First-principles data

Task: estimate the r²SCAN result for Cu substituting for Co at the Σ9 (221)[1-10] symmetric tilt grain boundary in fluorite CoSi2 (2.36 solute atoms per nm²).
Answer: minimum Cu-Si internuclear distance 2.25 Å, minimum Cu-Co internuclear distance 2.80 Å, q_Bader(Cu solute) -0.82 e and dilation normal to the GB plane relative to the clean GB 0.05 Å

Q: What does r²SCAN give for the MnP-type NiSi (011) twin boundary with Cu in place of Ni (3.01 solute atoms per nm²)?
A: The minimum Cu-Si internuclear distance is 2.37 Å, the minimum Cu-Ni internuclear distance is 2.57 Å, the q_Bader(Cu solute) is -0.11 e and the dilation normal to the GB plane relative to the clean GB is 0.08 Å.